First-principles data

With r2SCAN+rVV10 shifted to the HSE06 gap, we obtain for Tl4Ru2OCl10 (I4/mmm) a calculated offset of the absorption onset above the band gap of 0.38 eV, an absorption threshold for vertical transitions at α = 10 μm⁻¹ of 2.60 eV, an α_dir(589 nm) of 0.65 per μm and an ideal solar conversion efficiency of a 0.5 micron thick PV cell without phonon-assisted absorption of 17.5 %.
With r2SCAN+rVV10, we obtain for InSI (P21/c) an average volume of indium atoms by Bader partitioning of 18.4 Å3, an average volume of sulfur atoms by Bader partitioning of 30.5 Å3 and an average volume of iodine atoms by Bader partitioning of 47.0 Å3.
With DFT-r2SCAN, we obtain for Y8SiP3Se4 (R-3m) an imaginary dielectric function ε_2 (interband only) at 0.5 eV of 1.6, an imaginary dielectric function ε_2 (interband only) at 0.75 eV of 0.75, an imaginary dielectric function ε_2 (interband only) at 1 eV of 1.4, an imaginary dielectric function ε_2 (interband only) at 1.25 eV of 1.9, an imaginary dielectric function ε_2 (interband only) at 1.5 eV of 2.2 and an imaginary dielectric function ε_2 (interband only) at 2 eV of 5.2.
With r2SCAN shifted to the HSE06 gap, we obtain for Y3Mg2TiS8 (R-3m) a calculated offset of the absorption onset above the band gap of 0.33 eV, an absorption threshold for vertical transitions at α = 10 μm⁻¹ of 2.36 eV, an α_dir(589 nm) of 0.00 per μm and an ideal solar conversion efficiency of a 0.5 micron thick PV cell without phonon-assisted absorption of 6.4 %.
Calculations on CoRh2Pt8 (C2/m) with DFT-r2SCAN yield a magnetic moment per atom of 0.58 μB/atom.
Calculations on YNi4Sn2 (I4/mcm) with DFT-r2SCAN yield a wavelength of the reflectance dip of 460 nm and a dip reflectance of 42 %.
Calculations on C9H13N5O6 (P-1) with r2SCAN+rVV10 yield a m_e* of 5.90 mₑ.
With DFT-r2SCAN, we obtain for La4Cd2TlIn (R-3m) an electric field gradient V_zz at Cd of 0.01 ×10²¹ V/m², an electric field gradient V_zz at Tl of 0.15 ×10²¹ V/m², a thallium electric field gradient (EFG) asymmetry parameter of 0.00, an electric field gradient V_zz at In of -0.08 ×10²¹ V/m², an indium electric field gradient (EFG) asymmetry parameter of 0.00 and an absolute value of eQV_zz/h at the indium nucleus of 1.51 MHz.